Calculated properties

When a zirconium–oxygen divacancy (V_Zr–V_O) in ordered Hf₀.₅Zr₀.₅O₂ in Pc, no. 7 (on the O sublattice with 1 Hf and 2 Zr neighbours, average bond length 2.11 Å, total magnetization 0 μB for q = 0 and 1 μB for q = -1) is calculated with r²SCAN (remark: one charge is never the lowest (negative U); the host also self-traps holes; such energies were too low in their lab check), the vertical photoionization energy for hole emission from charge state 0 is 4.25 eV.
When a substitutional F impurity at the O site (F_O) in alpha-quartz GeO₂ (spin-polarized, total moment 0 μB at charge state +1 and 1 μB at charge state 0) is calculated with HSE06 (remark: one charge is never the lowest (negative U); such energies were too low in their lab check), the vertical photoionization energy for electron emission from charge state 0 is 3.29 eV and the vertical photoluminescence energy for hole capture at charge 0 is 2.29 eV.
We ran HISS on a F–Bi defect pair (Fᵢ–Bi_Si) in diamond cubic Si in Fd3̄m, no. 227 (spin-polarized, total moment 0 μB at charge state +2 and 1 μB at charge state +1) (remark: one charge is never the lowest (negative U); the pair isn't bound at some charges; such values missed their lab check) and found that its vertical photoionization energy for electron emission from charge state +1 is 0.61 eV and its vertical photoluminescence energy for hole capture at charge +1 is 0.81 eV.
When a C–Al defect pair (C_Si–Al_Si) in β-Si₃N₄ (spin-polarized, total moment 1 μB at charge state -2 and 0 μB at charge state -3) is calculated with r²SCAN (remark: the pair isn't bound at some charges; such energies were too low in their lab check), the vertical photoionization energy for electron emission from charge state -3 is 2.77 eV and the vertical photoluminescence energy for hole capture at charge -3 is 2.22 eV.
We ran HSE06 on O on C's site next to Sc on Si's site in 4H-SiC in P63mc (on the hexagonal site of C and the quasi-cubic site of Si, net spin 0 μB at charge +1 and 1 μB at charge 0) (remark: such energies were too low in their lab check) and found that its vertical photoionization energy for electron emission from charge state 0 is 1.74 eV and its vertical photoluminescence energy for hole capture at charge 0 is 1.40 eV.
We ran r²SCAN on a substitutional As impurity at the Al site (As_Al) in wurtzite AlN (spin-polarized, total moment 1 μB at charge state -3 and 0 μB at charge state -4) (remark: one charge is never the lowest (negative U); an unsure charge correction; one charge would lose its carrier to a band; such energies were too low in their lab check) and found that its vertical photoionization energy for electron emission from charge state -4 is 0.69 eV and its vertical photoluminescence energy for hole capture at charge -4 is 4.21 eV.
We ran HSE06 on Ru on Ga's site in CuAu-I ordered InGaAs2 in P-4m2 (net spin 0 μB at charge +1 and 1 μB at charge 0) (remark: such energies were too low in their lab check) and found that its vertical photoionization energy for electron emission from charge state 0 is 0.37 eV and its vertical photoluminescence energy for hole capture at charge 0 is 0.26 eV.
When a substitutional W impurity at the Al site (W_Al) in α-Al₂O₃ (spin-polarized, total moment 2 μB at charge state -1 and 1 μB at charge state -2) is calculated with HISS (remark: one charge is never the lowest (negative U); a lower state was found; such values missed their lab check), the vertical photoionization energy for electron emission from charge state -2 is 3.22 eV and the vertical photoluminescence energy for hole capture at charge -2 is 6.22 eV.
We ran HISS on a La–C defect pair (La_Hf–C_O) in monoclinic HfO₂ in P2₁/c, no. 14 (4-fold Hf-coordinated O site, mean distance 2.20 Å, total magnetic moment 0 μB for q = -1 and 1 μB for q = -2, metastable configuration for q = -2) (remark: a lower electronic state was found; such values missed their lab check) and found that its vertical photoionization energy for electron emission from charge state -2 is 4.22 eV.